We ran CCSD(T)//ωB97X-D3(BJ) on the gas-phase dissociation SnMe2(OH) → SnMe(OH) + CH3 (remark: not checked against measurements) and found that its bond dissociation energy at 0 K is 1.22 eV.
When the reaction MoCl5 → MoCl4* + Cl* at a full inhibitor layer of (dimethylamino)trimethylsilane (bound by SiMe3(NMe2) → SiC5H14N* + ½ H2; 2.0 per nm²), less one molecule per cell, on bare Co(0001) (1.47 nm² cell) is calculated with r²SCAN+rVV10 (remark: not checked against measurements), the transition-state energy (relative to the separated reactants) is -5.20 eV, the activation barrier (from the adsorbed state) is 0.05 eV and the reaction energy (from the separated reactants to the adsorbed products) is -5.23 eV.
We ran HISS on magnesium substituting for indium together with added hydrogen near the amorphous HfO2/amorphous In3GaZn2O8 interface (z = 3.2 Å into amorphous In3GaZn2O8, with z = 0 at interface 1) (remark: one site in one model; the same calculation in HSE06 missed its lab check) and found that its transition level above valence band of amorphous In3GaZn2O8 (+2/0) is 1.28 eV.
When the gas-phase dissociative electron attachment e⁻ + Ag(CNMe) → Ag⁻ + CNMe (CNMe: methyl isocyanide) is calculated with B2GP-PLYP-D3(BJ)//ωB97X-D3(BJ) (remark: not checked against measurements), the thermochemical threshold energy at 0 K is -0.86 eV.
We ran HSE06 on r²SCAN geometries on an In atom (bonded to 5 O; to 6 O without the defect; 3.67 Å from the defect) at an O vacancy holding two H (charge 0; as two H on metals; the missing O was bonded to 1 In, 1 Ga and 2 Zn; nearest metals Ga at 1.8 Å, Zn at 1.8 Å, Zn at 2.5 Å, In at 2.9 Å and Zn at 3.5 Å) in amorphous In-Ga-Zn-O (In:Ga:Zn = 1:3:6) (remark: such values missed their lab check, which had only other elements; a learned potential made the glass; includes a lasting rearrangement of the glass) and found that its quadrupole coupling C_Q of ¹¹⁵In is 267 MHz.
We ran r²SCAN+rVV10 on a 3-atom Au cluster on hydroxylated α-Al2O3(0001), with 15.3 bridging OH per nm² (lowest-energy structure found, unreacted with the surface) (remark: this method missed its lab check) and found that its binding energy per atom against isolated adatoms (positive if bound) is 0.98 eV, its energy to detach one atom as an isolated adatom is 0.80 eV, its energy per atom relative to the bulk metal is 1.82 eV and its binding energy per atom against free atoms (positive if bound) is 2.00 eV.
We ran r²SCAN+rVV10//rev-vdW-DF2 on the bond-breaking step that turns adsorbed CH3C(C)NC into adsorbed CH2C(C)NC plus hydrogen adatom on Co/Si-terminated CoSi(100) (remark: not checked against measurements; the slab's lower magnetic state isn't used) and found that its reaction energy (each species adsorbed separately) is 0.18 eV.
We ran GGA-PBEsol on Ag_4 cluster on the clean GaN(10-10) surface (lowest-energy structure found, unreacted with the surface) (remark: the same calculation in r2SCAN+rVV10 missed its lab check) and found that its binding energy per atom against isolated adatoms (positive if bound) is 0.72 eV, its energy to detach one atom as an isolated adatom is 0.96 eV, its energy per atom relative to the bulk metal is 0.82 eV, its binding energy per atom against free atoms (positive if bound) is 2.27 eV and its energy to split into adsorbed clusters of 2 and 2 atoms is 0.51 eV.
We ran ωB97M-V/SMD//B3LYP-D4 on the aqueous cleavage of the Si-Si bond of Si(SiH3)(PH2)(OH)-SiH3 (a cluster model of silicon with phosphorus) by F⁻ (associative pathway, 3 additional explicit waters, etchant concentration 1 mol/L) (remark: this method missed its lab check) and found that its electronic energy of the product complex relative to the separated reactants is -124.0 kJ/mol.
When free-standing monolayer MoSSe (Janus 2H) is calculated with r²SCAN+rVV10+SOC, the calculated band gap is 1.60 eV.
We ran ωB97M-V//ωB97X-D3(BJ) on the breakup of the free negative ion POCl⁻ into PO⁻ and Cl fragments (remark: not checked against measurements) and found that its dissociation energy at 0 K is 4.06 eV.
We ran r²SCAN+rVV10//rev-vdW-DF2 on the elementary step cyclo[CH2CH2CH2CH2CH2CH2CH2CH]* → cyclo[CH2CH2CH2CH2CH2CH2CHCH]* + H* over Si-terminated PtSi(011) (lattice parameters b < a < c) (remark: the same calculation in rev-vdW-DF2 missed its lab check) and found that its activation barrier from the adsorbed reactant is 1.20 eV.
We ran ωB97M-V//r²SCAN+rVV10 on an inhibitor layer of ethanethiol (bound by EtSH + NH2* → C2H5S* + NH3) on amorphous Si3N4 with surface densities of 4.3 NH2 and 4.3 NH per nm² (surface cell area 1.16 nm²) (remark: r2SCAN+rVV10 missed its lab check on layers' densities and losses; one patch of a glass that a learned potential made; the slab has a lower form; this layer may not form) and found that its saturation coverage (until sites run out or further molecules gain over 0.6 eV less than the first) is 3.4 molecules per nm².
When the gas-phase ion-pair formation e⁻ + nBuNH2 → nPr⁻ + CH2NH2⁺ + e⁻ (parent molecule: butylamine) is calculated with B2GP-PLYP-D3(BJ)//ωB97X-D3(BJ) (remark: not checked against measurements), the thermochemical threshold energy at 0 K is 9.71 eV.
When the reaction O-H* + Ru(EtCp)(dmpd) → O-Ru(EtCp)* + Hdmpd (Ru(EtCp)(dmpd) = (2,4-dimethylpentadienyl)(ethylcyclopentadienyl)ruthenium) at a full inhibitor layer of (dimethylamino)trimethylsilane (bound by SiMe3(NMe2) + H* → SiC3H9* + C2H7N; 0.7 per nm²) on methylated amorphous SiO2 with 2.8 Si-CH3/nm² and 1.4 OH/nm² (model of SiOCH) (supercell area 1.45 nm², p_gas = 10 Pa) is calculated with transition-state theory on optB88-vdW//r²SCAN+rVV10 (remark: not checked against measurements; one patch of a glass that a learned potential made; the slab may have a lower form; with estimated vibrations), the Arrhenius activation energy of desorption of the gaseous product (250 °C) is 1.66 eV and the log10 of the rate constant of desorption of the gaseous product in s⁻¹ (250 °C) is 3.7.
We ran LAK on r²SCAN geometries on an O atom (bonded to 2 In and 2 Zn; 3.59 Å from the defect) at an O vacancy holding two H (charge 0; as two H on metals; the missing O was bonded to 2 In, 1 Ga and 1 Zn; nearest metals Zn at 1.9 Å, In at 2.2 Å, Ga at 2.3 Å, In at 2.6 Å and Zn at 3.1 Å) in amorphous In-Ga-Zn-O (In:Ga:Zn = 2:1:2) (remark: such values missed their lab check; a learned potential made the glass; includes a lasting rearrangement of the glass) and found that its quadrupole coupling C_Q of ¹⁷O is 1.92 MHz.
When the aqueous oxidation of the Si-Si bond of SiF-Si under the dimer of a nine-atom cage cut from Si(100) and capped with H (a cluster model of silicon) by H2O2 (multistep oxidation in 1 M etchant with 3 extra explicit solvent waters) is calculated with B3LYP-D4/C-PCM (remark: this method missed its lab check), the Gibbs energy rise at 25 °C (between the two points that set ωB97M-V's barrier) is 77.4 kJ/mol.
We ran rev-vdW-DF2 on the reaction Ru(PhEt)(chd)* → Ru(chd)* + PhEt* on Ru(0001) precovered with 0.6 PhEt per nm² (1.59 nm² cell, PhEt: ethylbenzene, chd: 1,3-cyclohexadiene) (remark: DFT didn't follow the whole path) and found that its Ru-C distance in the transition state (breaking bond) is 2.15 Å, its magnitude of the transition state's imaginary frequency (rigid slab) is 38 cm-1, its net Bader charge on the adsorbate in the transition state is -0.45 e and its zero-point correction to the forward barrier is -0.12 eV.
When the (411) twin boundary of C11b-structured MoSi2 is calculated with r²SCAN, the shortest Mo-Mo distance is 2.72 Å, the shortest Mo-Si distance is 2.45 Å and the shortest Si-Si distance is 2.25 Å.
When the reaction RuCp2 → C10H9Ru* + H* (by C-H scission; RuCp2 = bis(cyclopentadienyl)ruthenium) on clean (111) facet of Cu (surface cell area 0.88 nm²) is calculated with r²SCAN+rVV10 (remark: not checked against measurements), the reaction energy (from the separated reactants to the adsorbed products, with the surface annealed) is -0.73 eV.
We ran HSE06 on r²SCAN geometries on an In atom (bonded to 6 O; to 5 O without the defect; 2.95 Å from the defect) at interstitial H (charge -1; as a hydroxyl; nearest metals In at 2.7 Å, In at 2.9 Å, In at 2.9 Å, In at 3.0 Å and In at 3.2 Å) in amorphous In2O3 (remark: such values missed their lab check, which had only other elements; a learned potential made the glass; the structure isn't a minimum in HSE06; it may ionize in a larger cell; metals trap two of the electrons, and in HSE06 such forms are almost never as stable as charge +1; includes a lasting rearrangement of the glass) and found that its quadrupole coupling C_Q of ¹¹⁵In is -133 MHz.
We ran r²SCAN on an O atom (bonded to 2 In and 1 Ga; 3.47 Å from the defect) at an O vacancy (charge +2; the missing O was bonded to 2 In and 1 Ga; nearest metals In at 2.5 Å, In at 2.6 Å, Ga at 2.9 Å, Ga at 3.1 Å and In at 3.5 Å) in amorphous In-Ga oxide (In:Ga = 3:1) (remark: such values missed their lab check; a learned potential made the glass) and found that its quadrupole coupling C_Q of ¹⁷O is 5.52 MHz and its field-gradient asymmetry η is 0.36.
We ran rev-vdW-DF2 on HCl adsorbed on Rh(111) already carrying 6.0 I adatoms per square nanometre (supercell area of 1.01 nm²) (remark: this method missed its lab check on clean surfaces; it binds differently on the clean surface) and found that its change in adsorption energy from the clean surface (positive if weaker) is -0.08 eV.
When an O vacancy near the interface of orthorhombic Hf0.5Zr0.5O2(100) on amorphous SiO2 (2.1 Å into the amorphous SiO2 from interface 2, at a site bonded to 2 Si) is calculated with HSE06 (remark: one site in one model; a metastable level; not converged with the cell's size; this method missed its lab check; includes rebonding), the vertical level above valence band of orthorhombic Hf0.5Zr0.5O2 (charge +2 to +1) is 5.47 eV, the relaxation energy after the vertical transition (charge +2 to +1) is 3.11 eV and the mass-weighted displacement ΔQ between the charge states (+2/+1) is 18.7 amu^½ Å.